Computed values

unsupported 6-cation-layer ZrO2 (111) slab cleaved from the monoclinic P21/c phase, clean film with 2 Y on the Zr sublattice and 1 O vacancy per cell (A = 49 Å²), Y in the cation layer nearest the vacuum by PBEsol on r²SCAN+rVV10 geometries (remark: the same calculation in r2SCAN+rVV10 missed its lab check) → segregation energy of Y dopants from mid-film sites (negative if energetically favourable) -0.787 eV per Y
antipolar o-Hf0.5Zr0.5O2 (001) film (Pbca, freestanding, 6 cation layers thick), indexing cell 10.0 × 5.2 × 5.1 Å, Hf–Zr alternating-plane order, bare faces, 2 Y-for-Hf and 1 O vacancy per 53 Å² cell, dopants in the surface cation layer by LDA on r²SCAN+rVV10 geometries (remark: the same calculation in r2SCAN+rVV10 missed its lab check; includes a lasting rearrangement of the host; includes a rearrangement of a face with the dopants in the middle) → segregation energy of Y dopants from mid-film sites (negative if energetically favourable) -0.690 eV per Y